Computed values

[r2SCAN+SOC] Ti2CuAl3 in Cmmm: formation energy = -0.42 eV per atom
[HSE06] W3V2TaC3 in No. 156: theoretical band gap = 0.00 eV